{"formula": "TiO2-II", "sg": "Pbcn", "case": "element: Ti", "xc": "PBEsol+U+V (U and V by linear response)", "maximum local magnetic moment (PBEsol+U+V) [Bohr magnetons]": 0.00}